Simulation summary

According to r2SCAN+rVV10, a tetragonal P4mm BaTiO₃(001) ferroelectric capacitor with V(001) electrodes under short-circuit boundary conditions (ferroelectric thickness 17 cation layers, BaO terminal planes, bcc vanadium contacts strained to match the film, ideally abrupt interfaces, one domain) (remark: not checked against measurements) has a minor principal strain imposed on the electrode to fit the film (positive in tension) of -5.9 % and a major principal strain imposed on the electrode to fit the film (positive in tension) of -5.9 %. At the r2SCAN+rVV10 level, a short-circuited MoN(0001)/AlN(0001)/MoN(0001) capacitor with a wurtzite film and Mo-terminated electrodes (thickness = 8 cation planes, misfit strain applied to the NiAs-type MoN electrodes, abrupt interfaces and a single domain assumed) (remark: not checked against measurements) shows a minor principal strain imposed on the electrode to fit the film (positive in tension) of -4.1 % and a major principal strain imposed on the electrode to fit the film (positive in tension) of -4.1 %. At the r2SCAN+rVV10 level, a polar orthorhombic Hf₀.₅Zr₀.₅O₂(001) thin film (space group Pca2_1) with silicon-terminated CoSi₂(001) top and bottom electrodes shorted together (single-domain ordered alloy with 8 cation layers, abrupt contacts to fluorite-type CoSi₂ strained to the film's lattice, zero of polarization at cubic fluorite) (remark: not checked against measurements) shows a minor principal strain imposed on the electrode to fit the film (positive in tension) of -5.1 % and a major principal strain imposed on the electrode to fit the film (positive in tension) of -1.2 %. At the r2SCAN+rVV10 level, a shorted capacitor of polar (Pca21) HfO2 (001) between Ag(111) electrodes (8 cation planes thick, fcc Ag strained to fit the film, abrupt single-domain model, polarization counted from cubic fluorite) (remark: not checked against measurements) shows a minor principal strain imposed on the electrode to fit the film (positive in tension) of 4.1 % and a major principal strain imposed on the electrode to fit the film (positive in tension) of 4.4 %.